DFT results

1. NbSeO4 [P1]: r²SCAN+rVV10 heat of formation -1.95 eV per atom
2. Ca3P2 (calcium phosphide) [R-3c], (11-26) slab: r2SCAN meta-GGA specific surface energy 0.80 J/m²
3. Ta2Mn3Ge [P-3m1]: r2SCAN meta-GGA cell volume per atom 13.4 A^3/atom
4. MoNi2Cu [Pmmn]: r2SCAN meta-GGA cell volume per atom 11.9 A^3/atom
5. Gd4MgMnCr2O12 [P-1]: r²SCAN+U energy above the convex hull of competing phases 29 meV/atom
6. BeMn2F6 [C2/c]: r²SCAN+U maximum local moment m_max 4.23 μ_B, μ0M 0.00 T, lowest energy among non-FM spin configurations, referenced to FM -10 meV per magnetic atom
7. VSnAs2 [Pmmn]: r²SCAN+rVV10 density ρ 6.64 g/cm^3, energy above the convex hull of competing phases 57 meV/atom, cohesion energy 3.96 eV per atom, density of states at the Fermi level 0.36 per eV per atom
8. RhCuZn2 [Fm-3m]: r2SCAN meta-GGA magnetic moment 0.00 μB/atom
9. CuNiHfO4 [Pc]: r²SCAN+U magnetic moment 0.00 μB/atom
10. MgAl2SbAsSe4 [P3m1]: vdW-DF3-opt2 cell volume per atom 25.0 A^3/atom
11. Sc3Co2Pd4Sn3 [I4/mmm]: r2SCAN meta-GGA modulus of rigidity 47 GPa, Young's modulus of elasticity 126 GPa
12. FeGa2 [P4/mmm]: r2SCAN meta-GGA maximum local moment m_max 2.63 μ_B, μ0M 0.63 T, abs((N_↑ − N_↓)/(N_↑ + N_↓)) at EF 7 %, lowest energy among non-FM spin configurations, referenced to FM 14.7 meV per magnetic atom
13. Co2O(PO4) [P4122]: r2SCAN meta-GGA cell volume per atom 10.8 A^3/atom
14. ScCr2Si2 [I4/mmm]: r2SCAN meta-GGA theoretical energy band gap 0.00 eV
15. KCrTeSe [F-43m]: r²SCAN+rVV10 magnetic moment 0.75 μB/atom
16. B4CF8 [I-4]: rev-vdW-DF2 density ρ 1.95 g/cm^3
17. In4WO5 [P-3m1]: r2SCAN meta-GGA theoretical energy band gap 0.00 eV
18. FeScGeSe5 [P-1]: r²SCAN+rVV10 cell volume per atom 24.7 A^3/atom
19. Cr3Ni3C [Fd-3m], (100) slab: r2SCAN meta-GGA specific surface energy 2.64 J/m²
20. AcAlO3 [Pm-3m]: r2SCAN meta-GGA density ρ 8.71 g/cm^3, energy above the convex hull of competing phases -111 meV/atom, cohesion energy 6.72 eV per atom
21. MnFe3In4O12 [P-6m2]: r²SCAN+U cell volume per atom 11.8 A^3/atom
22. PdO2 [P-3m1]: r2SCAN meta-GGA magnetic moment 0.00 μB/atom
23. Sc2SnGe [P21/m]: r2SCAN meta-GGA heat of formation -0.75 eV per atom
24. LiBa3RuO6 [R-3c]: r2SCAN meta-GGA incompressibility 94 GPa